DFT results

Within DFT (PBEsol), LaFe2Si [R-3m] is found to have a density of states N(E) averaged over approximately EF ± 0.2 eV of 0.611 states/eV per atom, a mean Fermi speed of 3.311 10⁵ m/s, a spin polarization around the Fermi energy of 2.85 %, a Hill-averaged shear modulus GH of 46.70 GPa, a Young's modulus (Voigt–Reuss–Hill average) of 123.0 GPa and an elastic stiffness c11 of 252.0 GPa. The (100) surface of Fe3PtNi2 [Pmma] (7.3 Å film) was studied in BEEF-vdW, where its work function φ equals 4.9 eV. Within hybrid DFT (HSE06), the (010) surface of Ga2SSeTe [Cm] (7.8 Å film) is found to have a surface energy per unit area of 0.2 J/m². Mo2RuTe4 (100) [P-1] (13.8 Å thin film) was studied in HSEsol, where its theoretical minimum direct energy gap equals 0.613 eV. Sn_Ge in CoNi3GeSi3 [R3] (sublattice concentration 1/4) was studied in hybrid DFT (HSE06), where its density of states N(E) averaged over approximately EF ± 0.4 eV equals 0.221 states/eV per atom. A (101) film of Hf3Ru2Pd (about 12 Å thick ({310} on the underlying cubic axes), with Co for the outermost Ru) was studied in DFT (r2SCAN), where its net magnetization equals 0.1 Bohr magnetons per atom. Within DFT (r2SCAN), K6O2Se (11-20) [P-31m] (3.4 Å thin film) is found to have a surface energy per unit area of 0.3 J/m². A slab model of the (001) surface of Fe5Ni6Ge (thickness ≈ 10 Å, indices referred to the ordered cell) was studied in hybrid DFT (HSE06), where its theoretical energy gap equals 0.0 eV. Ge_Sn (site 1 of 2) in MoReSn2S8 [P1] (sublattice concentration 1/6) was studied in hybrid DFT (HSE06) (remark: doubtful: it includes the strain energy of another functional's geometry), where its energy of substitution equals 0.4 eV. Within HISS, chalcopyrite copper indium diselenide is found to have a theoretical widest DOS gap near the Fermi level EF of 1.207 eV and a theoretical HOMO-LUMO gap of 1.207 eV. As measured, CuInSe2 (I-42d) has a band gap of 1.0 eV. W_Mo (6-fold site) in Mo3C2Si [P6_3/mmc] (sublattice concentration 1/24) was studied in hybrid DFT (HSE06) (remark: doubtful: the cells may differ in a second way, such as a distortion that only some of them made, so their differences needn't come from the stated change), where its density of states N(E) averaged over approximately EF ± 0.4 eV equals 0.487 states/eV per atom. Within DFT (PBEsol), P_In in thortveitite-type indium germanate [C2/m] (sublattice concentration 1/6) is found to have an energy of substitution of 2.1 eV. Within BLYP, Hf2PdNi3Al2 [P-4m2] is found to have a density of states N(E) averaged over approximately EF ± 0.4 eV of 0.638 states/eV per atom. Within hybrid DFT (HSE06), LiZn2AlO4 [I-42m] is found to have a theoretical widest DOS gap near the Fermi level EF of 4.350 eV and a theoretical HOMO-LUMO gap of 4.350 eV. LaTl5S4 [C2/m] was studied in hybrid DFT (HSE06), where its heat of formation equals -0.9 eV atom⁻¹. Within r2SCAN+D3(BJ)-ATM, Re_Pd in L12 PdCu3 (sublattice concentration 1/8) is found to have an energy of substitution of 2.6 eV. Ti6VMoC6N2 [Pm] was studied in hybrid DFT (HSE06) (remark: doubtful: it includes the strain energy of another functional's geometry), where its heat of formation equals -1.1 eV atom⁻¹. Sc4PtAu3 [Pmmm] was studied in DFT (r2SCAN), where its length of lattice vector a equals 3.367 Å, its b-axis lattice constant equals 4.749 Å and its length of lattice vector c equals 9.481 Å. The (11-20) surface of RuIr3 [R-3m] (8.1 Å film) was studied in DFT (r2SCAN), where its work function φ equals 4.7 eV. A sheet of WSnS4 [Cm] (2 layers) was studied in rVV10, where its work function φ equals 6.0 eV. Ga_Al in Ti8Al2C3N3 [P-3m1] (25% Ga doping) was studied in r2SCAN+SOC, where its density of states N(E) averaged over approximately EF ± 0.4 eV equals 0.312 states/eV per atom. Within DFT (PBEsol), Lu_In in indium bismuthide [P4/nmm] (12.5% Lu doping) is found to have a length of lattice vector a of 4.959 Å, a length of lattice vector c of 4.692 Å, an average nearest-neighbor distance at the 12-coordinate dopant site of 3.438 Å and a relative change in volume per atom of -1.163 %. Within r2SCAN+D3(BJ), a neutral Ru vacancy in RuI3 [P-31m] (24-atom cell, I-rich) (remark: doubtful: the reference from which the result counts may be unsound) is found to have a ΔEf of -0.5 eV. Vac_Ag^{×} in Zr2Pd2Ag2InAl [P-4m2] (supercell of 32 atoms) was studied in hybrid DFT (HSE06), where its density of states N(E) averaged over approximately EF ± 0.4 eV equals 0.363 states/eV per atom. Y2SnN [R-3m] was studied in MACE-MPA-0 (machine-learned potential) (remark: without LO-TO splitting), where its highest Γ-point phonon frequency equals 315 1/cm. Within DFT (r2SCAN), Ca2PdRh3Ge2P2 [C2] is found to have a mean Rh–neighbor distance (4 nearest neighbors) of 2.420 Å and a mean Pd–neighbor distance (4 nearest neighbors) of 2.462 Å. Within DFT (r2SCAN), Co6Al5Ge (010) [Cmmm] (6.0 Å thin film) is found to have a net magnetization of 0.3 Bohr magnetons per atom. Within MS1, a slab model of the (100) surface of Y5P4S (t_film ≈ 9 Å, surface ∥ parent {310}_cubic, outermost Y → La) is found to have a density of states N(E) averaged over approximately EF ± 0.2 eV of 0.214 states/eV per atom. A 2D sheet of tantalum carbosulfide was studied in DFT (PBEsol), where its density of states N(E) averaged over approximately EF ± 0.4 eV equals 0.263 states/eV per atom. Within DFT (PBEsol), Ti_Y in double perovskite Ba2YSbO6 (sublattice concentration 1/4) is found to have a M_tot per cell of 1 μB and a largest local magnetic moment (spin contribution) of 0.721 μB. A slab model of the (100) surface of CaFe2SiP (thickness ≈ 8 Å, Sr substituted for the outermost Ca) was studied in DFT (r2SCAN), where its density of states N(E) averaged over approximately EF ± 0.2 eV equals 0.406 states/eV per atom, its spin polarization around the Fermi energy equals -14.33 % and its largest local magnetic moment (spin contribution) equals 2.471 μB. Within r2SCAN+SOC, Mg3Pd2Ag3 (10-10) [P-62m] (12.6 Å thin film) (remark: doubtful: it includes the strain energy of another functional's geometry) is found to have a surface energy per unit area of 1.3 J/m².